Computed values

WMo2Se6 (space group P-6m2), +3% biaxial strain in the (0001) plane; r²SCAN+D3(BJ); harmonic average of the effective mass of holes over crystal directions: 0.838 m0; strain-induced change in total energy: 24.72 meV/atom; average in-plane stress (tensile positive): 6.085 GPa
monoclinic zirconium oxide; r²SCAN (remark: doubtful); harmonic average of the effective mass of holes over crystal directions: 2.655 m0